Simulation summary

| Formula | Symmetry | experiment | Method | Result |
|---|---|---|---|---|
| B4LaO12Sc3 | C2/c, monoclinic | - | r2SCAN | electron density of states mass 30 m_e; effective density of conduction states at 300 K 4.1e+21 per cm³; distance to the next conduction band 0.00 eV; hole mass 2.7 m_e; hole density of states mass 2.7 m_e; effective density of valence states at 300 K 1.1e+20 per cm³ |
| PdNbI6 | C2/m | - | r2SCAN+rVV10 | electron mass (at 11° from [101]) 0.68 m_e; electron mass (along b) 0.98 m_e; electron mass (at 10° from [10−1]) 1.7 m_e |
| La5CoSn | P4/mmm | - | r2SCAN | net magnetic moment 0.20 μB per atom |
| FIn3Ir | Cmmm, orthorhombic | - | r2SCAN+rVV10 | elastic constant (C11) 181 GPa; elastic constant (C12) 6.0 GPa; elastic constant (C13) 10.2 GPa; elastic constant (C22) 181 GPa; elastic constant (C23) 41.1 GPa; elastic constant (C33) 132 GPa |
| Sr3Mn2PuO9 | P-3m1 | - | r2SCAN+U | formation energy -2.78 eV per atom |
| GdRbSTe | R3m, rhombohedral | - | r2SCAN+rVV10 | sizes of spin moments (with spin-orbit coupling, Gd) 6.96 μB |
| Nb3O24P6V | P1, triclinic | - | r2SCAN+U | elastic constant (C45) 0.2 GPa; elastic constant (C46) -1.4 GPa; elastic constant (C56) -7.9 GPa |
| La8Zn2In | C2/m | - | r2SCAN | plasma frequency 2.44 eV; rms Fermi velocity 2.65 ×10⁵ m/s; resistivity times mean free path 23.2 ×10⁻¹⁶ Ω m²; lowest plasma frequency 2.23 eV; highest plasma frequency 2.57 eV; resistivity times mean free path along best axis 20.9 ×10⁻¹⁶ Ω m² |
| GeSe6SiTl4 | P1, triclinic | - | r2SCAN+rVV10 | electron density of states mass 1.0 m_e; effective density of conduction states at 300 K 2.6e+19 per cm³; distance to the next conduction band 0.69 eV; hole mass 0.81 m_e; hole density of states mass 1.6 m_e; effective density of valence states at 300 K 5.1e+19 per cm³ |
| ErMnO3 | Pnma | - | r2SCAN+U | elastic constant (C11) 255 GPa; elastic constant (C12) 162 GPa; elastic constant (C13) 112 GPa; elastic constant (C22) 294 GPa; elastic constant (C23) 129 GPa; elastic constant (C33) 284 GPa |
| B2CFe2Y2 | C2/m, monoclinic | - | r2SCAN | elastic constant (C46) 8.4 GPa |
| HLaSe | P6_3/mmc, hexagonal | - | r2SCAN | distance to the next valence band 0.00 eV |
| F6KRb2Rh | Fm-3m, cubic | - | r2SCAN | mean Bader basin volume (Rb) 27.0 Å³; mean Bader basin volume (K) 17.0 Å³; mean Bader basin volume (Rh) 11.7 Å³; mean Bader basin volume (F) 15.6 Å³ |
| CmFePO | P4/nmm, tetragonal | - | r2SCAN | quadrupole coupling size (O) 0.736 MHz; highest NQR line (O) 0.208 MHz |
| CdMnPoO6 | P-31c | - | r2SCAN | volume 12.5 Å³ per atom |
| KNH2 | P21/m | - | r2SCAN+rVV10 | mean Bader basin volume (K) 20.7 Å³; mean Bader basin volume (N) 21.1 Å³; mean Bader basin volume (H) 4.5 Å³ |
| Ti2CrPt9 | P4/mmm | - | r2SCAN | formation energy -0.74 eV per atom |
| GePtSi | P2_1/c, monoclinic | - | r2SCAN | absorption of a small sphere in water (400 to 700 nm) 16 μm²/μm³; absorption of a small sphere in water (700 to 1350 nm) 6.0 μm²/μm³ |
| Y6BiP2Se3 | C2/m | - | r2SCAN+rVV10 | colour CIELAB (L*) 55; colour CIELAB (a*) 0.00; colour CIELAB (b*) -8; colour CIELAB (C*) 8 |
| Am2(CO3)2(C2O4)·2H2O | Amm2, orthorhombic | - | r2SCAN | hole mass (along b) 11 m_e; hole mass (along a) 14 m_e; hole mass (along c) 27 m_e |
| Br6NiPuRb | P-31c, trigonal | - | r2SCAN+U | field gradient Vzz (Rb) -2.06 ×10²¹ V/m²; field gradient's asymmetry (Rb) 0.09; quadrupole coupling size (Rb) 6.67 MHz; highest NQR line (Rb) 3.34 MHz; field gradient Vzz (Ni) -0.129 ×10²¹ V/m²; field gradient's asymmetry (Ni) 0.35 |
| Bi4PtRh | P2_1/c, monoclinic | - | r2SCAN+rVV10 | absorption of a small sphere in water (400 to 700 nm) 11 μm²/μm³; absorption of a small sphere in water (700 to 1350 nm) 3.2 μm²/μm³ |
| rutile MnO2 | - | bulk modulus = 260 GPa (pyrolusite, isothermal) | r2SCAN+U | computed least direct gap slope with log volume -4.32 eV; log moment slope with log volume 0.50; hydrostatic bulk modulus 249 GPa |
| LaPdGaGe2 | I-4m2 | - | r2SCAN | quadrupole coupling size (Pd) 53.4 MHz; highest NQR line (Pd) 16.0 MHz; field gradient Vzz (Ga) -6.25 ×10²¹ V/m²; field gradient's asymmetry (Ga) 0.00; quadrupole coupling size (Ga) 25.9 MHz; highest NQR line (Ga) 12.9 MHz |